With RPBE, we obtain for substitutional P on the Al sublattice at the Σ9 (221)/[1$\bar{1}$0] STGB in CsCl-type RuAl (one impurity atom per 0.80 nm²) (remark: not checked against measurements) an energy of the solute at its most stable segregation site minus that on a substitutional site in bulk RuAl of -0.62 eV.